Simulation summary

Crystal; Space group; Case; Theory; Remark; Result
4H-SiC; P63mc; C on Si's site next to N on C's site, in its lowest form at each charge; r2SCAN meta-GGA; not checked against measurements; "lowest principal value of the elastic dipole (positive if it expands the crystal) (charge 0) -19.0 eV; middle principal value of the elastic dipole (positive if it expands the crystal) (charge 0) -17.0 eV; highest principal value of the elastic dipole (positive if it expands the crystal) (charge 0) 4.7 eV"
diamond cubic elemental silicon; -; Au substitutional complexed with a N substitutional, in its lowest form at each charge; HSE06 hybrid DFT; -; "lowest principal value of the elastic dipole (positive if it expands the crystal) (charge +1, Fermi level at the valence band top) -21.7 eV; middle principal value of the elastic dipole (positive if it expands the crystal) (charge +1, Fermi level at the valence band top) -13.6 eV; highest principal value of the elastic dipole (positive if it expands the crystal) (charge +1, Fermi level at the valence band top) 1.4 eV"
CuAu-I ordered In0.5Ga0.5As; -; Sc-for-Ga substitution, an ordered alloy, in its lowest form at each charge; HSE06 hybrid DFT; not checked against measurements; "lowest principal value of the elastic dipole (positive if it expands the crystal) (charge 0) 3.2 eV; middle principal value of the elastic dipole (positive if it expands the crystal) (charge 0) 5.2 eV; highest principal value of the elastic dipole (positive if it expands the crystal) (charge 0) 5.2 eV"
m-hafnium dioxide; -; Nb-for-Hf substitution complexed with a Sr-for-Hf substitution, in its lowest form at each charge; HSE06 hybrid DFT; "the pair may not be bound; the supercell may bias an open shell's anisotropy; not checked against measurements"; "lowest principal value of the elastic dipole (positive if it expands the crystal) (charge -3, Fermi level at the valence band top) 14.1 eV; middle principal value of the elastic dipole (positive if it expands the crystal) (charge -3, Fermi level at the valence band top) 20.1 eV; highest principal value of the elastic dipole (positive if it expands the crystal) (charge -3, Fermi level at the valence band top) 31.6 eV"
wurtzite aluminium nitride; -; S-for-N substitution complexed with a Zr-for-Al substitution, in its lowest form at each charge; HSE06 hybrid DFT; not checked against measurements; "lowest principal value of the elastic dipole (positive if it expands the crystal) (charge 0) 26.4 eV; middle principal value of the elastic dipole (positive if it expands the crystal) (charge 0) 30.7 eV; highest principal value of the elastic dipole (positive if it expands the crystal) (charge 0) 30.7 eV"
zincblende gallium monoarsenide; F-43m; interstitial Fe, in its lowest form at each charge; r2SCAN meta-GGA; -; "lowest principal value of the elastic dipole (positive if it expands the crystal) (charge +1, Fermi level at the valence band top) 3.5 eV; middle principal value of the elastic dipole (positive if it expands the crystal) (charge +1, Fermi level at the valence band top) 3.5 eV; highest principal value of the elastic dipole (positive if it expands the crystal) (charge +1, Fermi level at the valence band top) 5.0 eV"
wurtzite GaN; P63mc; Cd on Ga's site next to Sn on Ga's site, in its lowest form at each charge; DD-r²SCAN; not checked against measurements; "lowest principal value of the elastic dipole (positive if it expands the crystal) (charge 0) 18.2 eV; middle principal value of the elastic dipole (positive if it expands the crystal) (charge 0) 19.5 eV; highest principal value of the elastic dipole (positive if it expands the crystal) (charge 0) 19.7 eV"
alpha-quartz GeO2; P3121; Al on Ge's site next to Al on Ge's site, in its lowest form at each charge; DD-r²SCAN; "the supercell may bias an open shell's anisotropy; not checked against measurements"; "lowest principal value of the elastic dipole (positive if it expands the crystal) (charge -1, Fermi level at the valence band top) 0.0 eV; middle principal value of the elastic dipole (positive if it expands the crystal) (charge -1, Fermi level at the valence band top) 1.9 eV; highest principal value of the elastic dipole (positive if it expands the crystal) (charge -1, Fermi level at the valence band top) 3.9 eV"
zinc-blende AlAs; F-43m; O on As's site next to Si on Al's site, in its lowest form at each charge; r2SCAN meta-GGA; not checked against measurements; "lowest principal value of the elastic dipole (positive if it expands the crystal) (charge +1, Fermi level at the valence band top) -17.0 eV; middle principal value of the elastic dipole (positive if it expands the crystal) (charge +1, Fermi level at the valence band top) -17.0 eV; highest principal value of the elastic dipole (positive if it expands the crystal) (charge +1, Fermi level at the valence band top) 0.7 eV"
cubic BAs; F-43m; interstitial Co, in the lowest form on its migration path; HSE06 hybrid DFT; not checked against measurements; "lowest principal value of the elastic dipole (positive if it expands the crystal) (charge 0) 6.6 eV; middle principal value of the elastic dipole (positive if it expands the crystal) (charge 0) 7.6 eV; highest principal value of the elastic dipole (positive if it expands the crystal) (charge 0) 7.6 eV"
HfZrO4; Pc; N on O's site next to Sc on Hf's site, an ordered alloy, in its lowest form at each charge; r2SCAN meta-GGA; "the supercell may bias an open shell's anisotropy; not checked against measurements"; "lowest principal value of the elastic dipole (positive if it expands the crystal) (charge +1, Fermi level at the valence band top) 0.5 eV; middle principal value of the elastic dipole (positive if it expands the crystal) (charge +1, Fermi level at the valence band top) 6.6 eV; highest principal value of the elastic dipole (positive if it expands the crystal) (charge +1, Fermi level at the valence band top) 12.3 eV"
diamond (carbon); -; Mg substitutional complexed with an O substitutional, in its lowest form at each charge; HSE06 hybrid DFT; the spin is unsure; "lowest principal value of the elastic dipole (positive if it expands the crystal) (charge 0) 25.2 eV; middle principal value of the elastic dipole (positive if it expands the crystal) (charge 0) 33.9 eV; highest principal value of the elastic dipole (positive if it expands the crystal) (charge 0) 46.1 eV"
monoclinic ZrO2; P21/c; interstitial Fe, in the lowest form on its migration path; r2SCAN meta-GGA; "the supercell may bias an open shell's anisotropy; not checked against measurements"; "lowest principal value of the elastic dipole (positive if it expands the crystal) (charge 0) 3.6 eV; middle principal value of the elastic dipole (positive if it expands the crystal) (charge 0) 7.1 eV; highest principal value of the elastic dipole (positive if it expands the crystal) (charge 0) 15.8 eV"
alpha-quartz silicon(IV) oxide; P3221; Hf-for-Si substitution complexed with interstitial Cu, in its lowest form at each charge; r2SCAN meta-GGA; "the supercell may bias an open shell's anisotropy; not checked against measurements"; "lowest principal value of the elastic dipole (positive if it expands the crystal) (charge +2, Fermi level at the valence band top) -4.1 eV; middle principal value of the elastic dipole (positive if it expands the crystal) (charge +2, Fermi level at the valence band top) 2.7 eV; highest principal value of the elastic dipole (positive if it expands the crystal) (charge +2, Fermi level at the valence band top) 12.2 eV"
B1 magnesium monoxide; -; Al-for-Mg substitution complexed with a Ga-for-Mg substitution, in its lowest form at each charge; r2SCAN meta-GGA; not checked against measurements; "lowest principal value of the elastic dipole (positive if it expands the crystal) (charge 0) 7.4 eV; middle principal value of the elastic dipole (positive if it expands the crystal) (charge 0) 9.9 eV; highest principal value of the elastic dipole (positive if it expands the crystal) (charge 0) 13.0 eV"
cubic gallium monophosphide; -; Cd-for-Ga substitution complexed with a Mg-for-Ga substitution, in its lowest form at each charge; HSE06 hybrid DFT; "the pair may not be bound; not checked against measurements"; "lowest principal value of the elastic dipole (positive if it expands the crystal) (charge -2, Fermi level at the valence band top) 8.1 eV; middle principal value of the elastic dipole (positive if it expands the crystal) (charge -2, Fermi level at the valence band top) 9.1 eV; highest principal value of the elastic dipole (positive if it expands the crystal) (charge -2, Fermi level at the valence band top) 9.7 eV"
beta-gallia; C2/m; Fe-for-Ga substitution complexed with a Sn-for-Ga substitution, in its lowest form at each charge; r2SCAN meta-GGA; "the supercell may bias an open shell's anisotropy; not checked against measurements"; "lowest principal value of the elastic dipole (positive if it expands the crystal) (charge +1, Fermi level at the valence band top) 7.8 eV; middle principal value of the elastic dipole (positive if it expands the crystal) (charge +1, Fermi level at the valence band top) 9.7 eV; highest principal value of the elastic dipole (positive if it expands the crystal) (charge +1, Fermi level at the valence band top) 10.6 eV"
Ta; Im-3m; Pd on Ta's site next to a vacancy of Ta, in the lowest form on its migration path; DFT (PBEsol); this method missed its lab check; "lowest principal value of the elastic dipole (positive if it expands the crystal) -15.3 eV; middle principal value of the elastic dipole (positive if it expands the crystal) -15.3 eV; highest principal value of the elastic dipole (positive if it expands the crystal) -14.2 eV"
hexagonal La2O3; P-3m1; Hf on La's site next to interstitial H, in its lowest form at each charge; DD-r²SCAN; not checked against measurements; "lowest principal value of the elastic dipole (positive if it expands the crystal) (charge +2, Fermi level at the valence band top) -4.7 eV; middle principal value of the elastic dipole (positive if it expands the crystal) (charge +2, Fermi level at the valence band top) -0.5 eV; highest principal value of the elastic dipole (positive if it expands the crystal) (charge +2, Fermi level at the valence band top) 4.8 eV"
α-aluminium oxide; -; La-for-Al substitution complexed with an Y-for-Al substitution, in its lowest form at each charge; r2SCAN meta-GGA; not checked against measurements; "lowest principal value of the elastic dipole (positive if it expands the crystal) (charge 0) 29.5 eV; middle principal value of the elastic dipole (positive if it expands the crystal) (charge 0) 57.8 eV; highest principal value of the elastic dipole (positive if it expands the crystal) (charge 0) 60.9 eV"
zircon-type hafnium(IV) silicate; -; B-for-Si substitution complexed with a P-for-Si substitution, in its lowest form at each charge; HSE06 hybrid DFT; "the pair may not be bound; not checked against measurements"; "lowest principal value of the elastic dipole (positive if it expands the crystal) (charge -2, Fermi level at the valence band top) -2.2 eV; middle principal value of the elastic dipole (positive if it expands the crystal) (charge -2, Fermi level at the valence band top) -1.7 eV; highest principal value of the elastic dipole (positive if it expands the crystal) (charge -2, Fermi level at the valence band top) 2.0 eV"
C-type yttrium(III) oxide; -; Zr-for-Y substitution complexed with a vacancy on the O sublattice, in its lowest form at each charge; HSE06 hybrid DFT; not checked against measurements; "lowest principal value of the elastic dipole (positive if it expands the crystal) (charge +1, Fermi level at the valence band top) -6.9 eV; middle principal value of the elastic dipole (positive if it expands the crystal) (charge +1, Fermi level at the valence band top) -5.3 eV; highest principal value of the elastic dipole (positive if it expands the crystal) (charge +1, Fermi level at the valence band top) -3.5 eV"
dicopper oxide (Cu2O); Pn-3m; Zn-for-Cu substitution complexed with a Zn-for-Cu substitution, in its lowest form at each charge; HSEsol; "the supercell may bias an open shell's anisotropy; not checked against measurements"; "lowest principal value of the elastic dipole (positive if it expands the crystal) (charge +1, Fermi level at the valence band top) 3.5 eV; middle principal value of the elastic dipole (positive if it expands the crystal) (charge +1, Fermi level at the valence band top) 4.3 eV; highest principal value of the elastic dipole (positive if it expands the crystal) (charge +1, Fermi level at the valence band top) 5.2 eV"
sphalerite zinc monoselenide; -; Au-for-Zn substitution, in its lowest form at each charge; HSE06 hybrid DFT; not checked against measurements; "lowest principal value of the elastic dipole (positive if it expands the crystal) (charge 0) -0.6 eV; middle principal value of the elastic dipole (positive if it expands the crystal) (charge 0) 3.4 eV; highest principal value of the elastic dipole (positive if it expands the crystal) (charge 0) 3.4 eV"
ZnTe; F-43m; Al on Zn's site next to interstitial H, in its lowest form at each charge; r2SCAN meta-GGA; not checked against measurements; "lowest principal value of the elastic dipole (positive if it expands the crystal) (charge 0) 0.3 eV; middle principal value of the elastic dipole (positive if it expands the crystal) (charge 0) 2.1 eV; highest principal value of the elastic dipole (positive if it expands the crystal) (charge 0) 2.1 eV"
ZrSiO4; I41/amd; interstitial N, in the lowest form on its migration path; r2SCAN meta-GGA; not checked against measurements; "lowest principal value of the elastic dipole (positive if it expands the crystal) (charge +3, Fermi level at the valence band top) 1.8 eV; middle principal value of the elastic dipole (positive if it expands the crystal) (charge +3, Fermi level at the valence band top) 14.3 eV; highest principal value of the elastic dipole (positive if it expands the crystal) (charge +3, Fermi level at the valence band top) 19.6 eV"
β-trisilicon tetranitride; -; B-for-Si substitution complexed with a Ti-for-Si substitution, in its lowest form at each charge; r2SCAN meta-GGA; "the pair may not be bound; the supercell may bias an open shell's anisotropy; not checked against measurements"; "lowest principal value of the elastic dipole (positive if it expands the crystal) (charge -2, Fermi level at the valence band top) -2.6 eV; middle principal value of the elastic dipole (positive if it expands the crystal) (charge -2, Fermi level at the valence band top) 6.4 eV; highest principal value of the elastic dipole (positive if it expands the crystal) (charge -2, Fermi level at the valence band top) 10.2 eV"
wurtzite zinc monoxide; P63mc; Pd-for-Zn substitution, in its lowest form at each charge; DD-r²SCAN; not checked against measurements; "lowest principal value of the elastic dipole (positive if it expands the crystal) (charge 0) 3.1 eV; middle principal value of the elastic dipole (positive if it expands the crystal) (charge 0) 4.2 eV; highest principal value of the elastic dipole (positive if it expands the crystal) (charge 0) 8.6 eV"
zincblende boron nitride; -; interstitial Ag, in the lowest form on its migration path; DFT (PBEsol); not checked against measurements; "lowest principal value of the elastic dipole (positive if it expands the crystal) (charge 0) 42.3 eV; middle principal value of the elastic dipole (positive if it expands the crystal) (charge 0) 55.3 eV; highest principal value of the elastic dipole (positive if it expands the crystal) (charge 0) 74.4 eV"
zinc-blende GaSb; F-43m; interstitial Cu, in the lowest form on its migration path; HSE06 hybrid DFT; "a rival form or path lies close; not checked against measurements"; "lowest principal value of the elastic dipole (positive if it expands the crystal) (charge +1, Fermi level at the valence band top) 3.8 eV; middle principal value of the elastic dipole (positive if it expands the crystal) (charge +1, Fermi level at the valence band top) 3.8 eV; highest principal value of the elastic dipole (positive if it expands the crystal) (charge +1, Fermi level at the valence band top) 4.7 eV"
diamond-cubic germanium; Fd-3m; In substitutional complexed with interstitial F, in its lowest form at each charge; r2SCAN meta-GGA; the pair may not be bound; "lowest principal value of the elastic dipole (positive if it expands the crystal) (charge -2, Fermi level at the valence band top) 7.5 eV; middle principal value of the elastic dipole (positive if it expands the crystal) (charge -2, Fermi level at the valence band top) 9.3 eV; highest principal value of the elastic dipole (positive if it expands the crystal) (charge -2, Fermi level at the valence band top) 9.3 eV"
zincblende indium monophosphide; -; interstitial C, in the lowest form on its migration path; DFT (PBEsol); "a rival form or path lies close; the same calculation in r2SCAN missed its lab check"; "lowest principal value of the elastic dipole (positive if it expands the crystal) (charge +2, Fermi level at the valence band top) 7.8 eV; middle principal value of the elastic dipole (positive if it expands the crystal) (charge +2, Fermi level at the valence band top) 9.3 eV; highest principal value of the elastic dipole (positive if it expands the crystal) (charge +2, Fermi level at the valence band top) 9.3 eV"